With DFT (r2SCAN), we obtain for Hf2ZnN (R-3m) (-1.2% biaxial strain in the (0001) plane) a calculated bandgap energy of 0.00 eV.
With DFT-PBEsol, we obtain for ZnNiY2C (P4/mmm, #123) a bulk modulus K of 106 GPa.
With DFT (r2SCAN), we obtain for CuNa2CsO2 (I4/mmm, #139) a formation enthalpy of -1.21 eV per atom.
With DFT (LDA), we obtain for ScAuIn (F-43m) an atomic volume of 21.7 Å³ per atom.
Calculations on Pb2HgI2Cl2 (Cm, #8) with DFT (r2SCAN) yield a mass density of 5.641 g cm⁻³, an average nearest-neighbour interatomic distance of 3.030 Å, a b of 4.517 Å, a c lattice constant of 8.113 Å, a ∠(a, c) of the conventional cell of 114.9 degrees and an avg. distance from Cl to its 3 NNs of 2.946 Å.
Calculations on Cd3Ir2Fe (P4/mmm, #123) (on the lattice of FeIr2Al3) with hybrid DFT (HSE06) yield a calculated bandgap energy of 0.00 eV.
Calculations on CsRbOsO2F4 (Cm) with SOGGA11 yield an atomic volume of 24.5 Å³ per atom.
With TASK, we obtain for Sr2Ba2AsSbI2 (P2/m, #10) (on the lattice of Ba2Sr2AsSbBr2) a calculated smallest direct gap of 1.883 eV.
Calculations on BiAu2In (Pmmn, #59) with SevenNet-0 (machine-learned potential) (remark: doubtful: it relaxed to a cell whose proportions differ from the given one's by over 8%) yield a softest optical mode frequency at q = 0 (negative if unstable) of 15.20 cm-1.
With PET-OMat-S (machine-learned potential), we obtain for ordered Hg0.2Zn0.8Te (R3m, #160) (remark: without LO-TO splitting) an ω_max(Γ) of 184 cm-1.
Calculations on TiVCN (R3m, #160) with vdW-DF2 yield an average DOS within approximately ±0.2 eV of the Fermi level of 0.494 states/eV per atom and an average vF of 3.689 10⁵ m/s.
With vdW-DF2, we obtain for AlMo2 (P-3m1, #164) an average DOS within approximately ±0.2 eV of the Fermi level of 0.551 states/eV per atom and an average vF of 5.471 10⁵ m/s.
Calculations on Al8HfSc3 (P3m1, #156) with DFT-PBEsol yield an atomic volume of 17.5 Å³ per atom.
Calculations on InY2CaN (P4/mmm, #123) with hybrid DFT (HSE06) yield an atomic volume of 22.6 Å³ per atom.
Calculations on NbGaO4 (I-4, #82) with DFT (r2SCAN) yield a mass density of 2.516 g cm⁻³, an average nearest-neighbour interatomic distance of 1.820 Å, a cell parameter a of 5.957 Å, a c lattice constant of 8.430 Å and a min. NN distance for Ga of 1.817 Å.
With DFT (r2SCAN), we obtain for HgZn2Se3 (I212121, #24) an atomic volume of 22.4 Å³ per atom.
With DFT (r2SCAN), we obtain for Fe2Y2CSi2 (C2/m, #12) (at 1.5 GPa) (remark: without LO-TO splitting) an ω_max(Γ) of 867 cm-1.
With r²SCAN+D3(BJ), we obtain for HfMoS3Te (P3m1) (remark: without LO-TO splitting) an ω_max(Γ) of 435 cm-1.
Calculations on TaAlBa2O6 (Fm-3m, #225) with MACE-MPA-0+D3(BJ) (machine-learned potential) yield a softest optical mode frequency at q = 0 (negative if unstable) of 137.0 cm-1.
Calculations on ScAlN2 (Pmc21) with vdW-DF-cx (remark: doubtful: it includes the strain energy of another functional's geometry) yield a formation enthalpy of -1.87 eV per atom.
Calculations on Sr4N2HBr (R-3m, #166) with DFT (r2SCAN) yield an electron effective mass m* of 0.79 m_0.
Calculations on PtPdZnSi2 (C2, #5) with hybrid DFT (HSE06) yield a calculated bandgap energy of 0.00 eV.
Calculations on SnCdF6 (P312, #149) (on the lattice of MgSnF6) with QSGW yield a calculated bandgap energy of 9.30 eV.
Calculations on Zn3BeS2Se2 (Amm2, #38) with hybrid DFT (HSE06) yield a calculated bandgap energy of 3.17 eV.